[MACE-MPA-0 (machine-learned potential)] Na3SbO4 in P-43n: GH = 17.73 GPa, E_VRH = 47.10 GPa, elastic constant C11 = 97.28 GPa, elastic constant C12 = 20.08 GPa, elastic constant C44 = 9.89 GPa, Voigt-Reuss-Hill Poisson ratio ν_VRH = 0.329
[r²SCAN] WCu7 in Fm-3m, on the lattice of WRh7 (remark: doubtful: the run may have ended in a false, metastable or unconverged electronic or spin state): GH = 41.22 GPa, E_VRH = 111.4 GPa, elastic constant C11 = 154.6 GPa, elastic constant C12 = 110.4 GPa, elastic constant C44 = 62.48 GPa
[MACE-MPA-0 (machine-learned potential)] Co4PtCu4 in I4/mmm: GH = 70.43 GPa, E_VRH = 184.7 GPa, elastic constant C11 = 264.9 GPa, elastic constant C12 = 88.97 GPa, elastic constant C13 = 136.2 GPa, elastic constant C33 = 215.7 GPa
[PET-OMAD-S (machine-learned potential)] Ag6 Si2 Sr1 in P4/mmm, on the lattice of CaAg6Si2: GH = 36.56 GPa, E_VRH = 98.15 GPa, elastic constant C11 = 142.1 GPa, elastic constant C12 = 68.31 GPa, elastic constant C13 = 95.45 GPa, elastic constant C33 = 135.4 GPa